First-principles data

Crystal & Symmetry & Case & Method & Remark & Result \\
\hline
HfPdNi2Si4 & Pm & - & DFT-HSE06 & - & theoretical band gap 0.0 eV \\
Cu2 Mg1 Pd3 & No. 164 & +3% biaxial strain in the (10-10) plane & DFT (LDA) & doubtful: the k-mesh, or the interpolation on it, may be too coarse & DOS near E$_F$ (about ±0.2 eV) 0.219 states/eV per atom \\